DFT results

SevenNet-l3i5 (machine-learned potential) predicts that a neutral Te-site vacancy (V(Te)) (site 4 of 4) in Cu3Ga3Se2Te4 (Cc, No. 9) (vs. pure elements, 24 atoms/cell) has a formation energy E_f of 1.96 eV. DFT (PBEsol) predicts that a neutral S-site vacancy (V(S)) in Rb4SSe (P4/mmm, No. 123) (vs. pure elements, 48 atoms/cell) has a formation energy E_f of 3.62 eV.